Computed values

Calculations on K₂GaAlSi₂ [P-6m2] with r2SCAN+rVV10 yield a formation enthalpy of -0.14 eV/atom.